Simulation summary

InGa5P6 (Pmm2, no. 25), gallium-site zinc (Zn_Ga) (site 3 of 3), 1-in-10 replacement | SevenNet-0+D3(BJ) (machine-learned potential) | substitution energy 0.56 eV